First-principles data

PBEsol on HSE06 geometries gives an Ag dopant on a Si site in 4H-carborundum (4H polytype, charge -2, spin 1/2, on the hexagonal site of Si, about C1 symmetry, nucleus: Si with 4 C at 1.84 to 1.90 Å, 1.84 Å from the atom with the most spin) (remark: rough, as it's sensitive to the k-mesh; the isotropic part lacks core polarization) an isotropic ²⁹Si hyperfine coupling a of 13.5 MHz and an axial ²⁹Si hyperfine coupling b (A∥ = a + 2b) of -0.75 MHz.
r2SCAN on HSE06 geometries predicts that the Zn-Cr pair (Zn_Si–Cr_i) in elemental silicon (Si) (charge 0, spin 2, about Cs symmetry, nucleus: Si with 3 Si at 2.34 to 2.38 Å, 1 Zn at 2.43 Å and 1 Cr at 2.70 Å, 2.7 Å from the atom with the most spin) (remark: the isotropic part lacks core polarization) has an isotropic ²⁹Si hyperfine coupling a of -0.59 MHz and an axial ²⁹Si hyperfine coupling b (A∥ = a + 2b) of -2.59 MHz.